First-principles data

Formula  Space group  Method  Remark  Theoretical band gap [eV]  experiment
orthorhombic BaO₃Sn₂  #29  hybrid DFT (HSE06)  -  1.88  -
cubic Al₃Fe₂O₁₂Y₃  #230  hybrid DFT (HSE06)  -  4.22  -
trigonal BaBr₆LiY  #163  hybrid DFT (HSE06)  -  5.60  -
VSiTe  P4/nmm  r2SCAN+rVV10  -  0.00  -
monoclinic CeNa₃Sb₂Te₆  #12  hybrid DFT (HSE06)  -  1.88  -
monoclinic Br₄Cl₂In₂Zr  #12  hybrid DFT (HSE06)  -  2.84  -
tetragonal Al₅SrY₄  #123  DFT (r2SCAN)  -  0.00  -
tetragonal SbYZr  #129  r2SCAN+rVV10  -  0.00  -
monoclinic AgLi₂NpO₆  #12  hybrid DFT (HSE06)  Its Ag is formally divalent, but has no moment here. Opposed spins weren't tried, and may lie lower and have a far wider gap, so this state and its values may be false  1.70  -
orthorhombic ErH₂K₃O₁₀Si₃  #62  hybrid DFT (HSE06)  4f levels left out  6.54  -
monoclinic Ga₂Te₃  #9  GW (G₀W₀@r2SCAN)  -  1.59  Ga2Te3 (sphalerite, F-43m): band gap = 1.35 eV (298 K)
Cs3CuCd2F9  C2/m  r2SCAN+U  -  2.76  -